Simulation summary

## monoclinic hafnium oxide (space group No. 14), Tc on the Hf site, net spin 0 μB at charge +3 and 1 μB at charge +2
DD-r²SCAN results
remark: the host also self-traps holes; such values missed their lab check
vertical absorption energy for exciting a valence band electron to the defect at charge +3: 1.64 eV